Simulation summary

## magnesium molybdenum selenide MgMoSe₄ [C2/c], (010) biaxial strain, ε = +1.5%
r2SCAN+rVV10 results
longest distance from Mo to its first shell of neighbours: 2.799 Å
strain normal to the (010) plane: -1.630 %